DFT results

Formula; Case; Functional; Result
saddle point for the gas-phase HfF4 + Si2H6 → HfHF3 + SiH3SiH2F ligand-exchange reaction; singlet path; ωB97X-D3(BJ); "breaking hafnium–fluorine bond distance 2.15 Å; breaking-bond Hf-F MBO 0.40; breaking silicon–hydrogen bond distance 1.72 Å; breaking-bond Si-H MBO 0.48; distance between the Hf and H atoms of the bond being made 1.99 Å; Mayer bond order of the forming Hf-H bond 0.43"
the product complex of the gas-phase silylation HfF4 + SiH4 → Hf(SiH3)F3 + HF; singlet; ωB97X-D3(BJ); "distance between the Hf and F atoms whose bond is broken in the reaction 2.40 Å; hafnium-fluorine bond order from Mayer analysis for the bond that the reaction breaks 0.23; distance between the H and Si atoms whose bond is broken in the reaction 2.39 Å; hydrogen-silicon bond order from Mayer analysis for the bond that the reaction breaks 0.06; Hf-Si bond distance (bond that forms during the reaction) 2.75 Å; bond order (Mayer) of the Hf–Si bond formed on going from reactants to products 0.83"
gaseous HfF(NH2)⁺; doublet, cation of: amidofluorohafnium; ωB97X-D3(BJ); "R_Hf–F 1.841 Å; R_Hf–N 1.941 Å; F–Hf–N interatomic angle 106 °"
gaseous HfF3⁻; singlet, anion of: hafnium trifluoride; ωB97X-D3(BJ); "centre-to-ligand Hf–F distance 1.947 Å; F–Hf–F valence angle 120 °"
gas-phase ligand-exchange reaction HfF4 + SiH2Cl2 → HfClF3 + SiH2ClF; -; ωB97X-D3(BJ); "internuclear separation of the reacting Hf–F bond in the first reactant 1.90 Å; Mayer bond order (MBO) of the reactive Hf–F bond in the first reactant 0.98; Hf partial charge in the first reactant (Hirshfeld scheme) 1.07 e; R_Si–Cl (reacting bond in reactant 2) 2.04 Å; MBO of the reacting Si–Cl bond in reactant 2 1.18; Hirshfeld charge on Si in the second reactant 0.35 e"
pre-reaction complex of the gas-phase protolysis HfF4 + CH3OH → Hf(CH3O)F3 + HF; singlet; ωB97X-D3(BJ); "distance between the Hf and F atoms whose bond is broken in the reaction 1.93 Å; hafnium-fluorine bond order from Mayer analysis for the bond that the reaction breaks 0.90; distance between the H and O atoms whose bond is broken in the reaction 0.97 Å; hydrogen-oxygen bond order from Mayer analysis for the bond that the reaction breaks 0.95; Hf-O bond distance (bond that forms during the reaction) 2.32 Å; bond order (Mayer) of the Hf–O bond formed on going from reactants to products 0.30"
gaseous HfF2Cl2; name: dichlorodifluorohafnium; ωB97X-D3(BJ); "centre-to-ligand Hf–F distance 1.891 Å; centre-to-ligand Hf–Cl distance 2.330 Å; Cl–Hf–Cl valence angle 111 °; narrowest Cl–Hf–F angle 109 °; largest angle subtended at Hf by Cl and F 110 °; F–Hf–F valence angle 108 °"
gaseous HfF2(OH)2; -; PBE0-D3(BJ); "d_Hf-F (central atom-ligand bond) 1.904 Å; d_Hf-O (central atom-ligand bond) 1.900 Å; IAO atomic charge at the Hf centre 1.81 e; net atomic charge of the central hafnium atom by Bader partitioning 2.77 e"
the reactant complex of the gas-phase ligand exchange HfF4 + Zn(C2H5)2 → Hf(C2H5)F3 + Zn(C2H5)F; singlet; ωB97X-D3(BJ); "distance between the Hf and F atoms whose bond is broken in the reaction 1.94 Å; hafnium-fluorine bond order from Mayer analysis for the bond that the reaction breaks 0.87; distance between the Zn and C atoms whose bond is broken in the reaction 2.01 Å; zinc-carbon bond order from Mayer analysis for the bond that the reaction breaks 0.76; Hf-C bond distance (bond that forms during the reaction) 2.64 Å; bond order (Mayer) of the Hf–C bond formed on going from reactants to products 0.26"